First-principles data

According to DFT (LDA), CdPO₃ (R3) (+1.2% [0001] uniaxial strain) (remark: doubtful) has a directionally averaged hole effective mass (harmonic mean) of 5.023 m₀. At the GLLB-SC level, Mg₄CBr₄ (I4/mmm) (6 GPa) (remark: doubtful) shows a directionally averaged hole effective mass (harmonic mean) of 1.081 m₀. According to DFT (LDA), InGa3Se2S2 (P3m1) has a directionally averaged hole effective mass (harmonic mean) of 0.230 m₀. At the DFT-PBEsol level, LiLaHfTiO6 (F-43m) (remark: doubtful) shows a directionally averaged hole effective mass (harmonic mean) of 1.411 m₀. At the DFT-PBEsol level, ZrTiO4 (P21/m) (at 5 GPa) (remark: doubtful) shows a directionally averaged hole effective mass (harmonic mean) of 1.947 m₀. In the lab, TiO2 (anatase, I41/amd) shows a hole mass of 0.8 m_e. According to DFT-PBEsol, TiO₂ (Fd3̄m) (remark: doubtful) has a directionally averaged hole effective mass (harmonic mean) of 1.283 m₀. In experiments on GaN (wurtzite, P63mc), the hole mass is 0.8 m_e. At the DFT (LDA) level, zinc-blende GaN (F4̄3m) shows a directionally averaged hole effective mass (harmonic mean) of 0.362 m₀. According to DFT-PBEsol, MgSiAs₂ (Pna2₁) has a directionally averaged hole effective mass (harmonic mean) of 0.279 m₀. According to DFT-r2SCAN, SnWO5 (Pmn21) has a directionally averaged hole effective mass (harmonic mean) of 2.696 m₀. At the DFT-r2SCAN level, Li₂SrSnS₄ (I4̄2m) shows a directionally averaged hole effective mass (harmonic mean) of 0.875 m₀. According to DFT-r2SCAN, Ge₂Si₃ (Imm2) (+1% [001] uniaxial strain) has a directionally averaged hole effective mass (harmonic mean) of 0.172 m₀, an E_strained − E_unstrained of 0.832 meV atom⁻¹ and a longitudinal stress in uniaxial tension (+) or compression (−) of 1.275 GPa. At the DFT-PBEsol level, Ba₃SrMo₄O₁₆ (P1) shows a directionally averaged hole effective mass (harmonic mean) of 3.198 m₀.